Calculated properties

Mo2AgLuO8 (P-3m1), 5 GPa by DFT-r2SCAN => cell volume per atom 15.2 Å³/atom